WC run on InSc2Y2N5 [#5] (remark: doubtful) finished: effective mass of electrons = 0.39 m0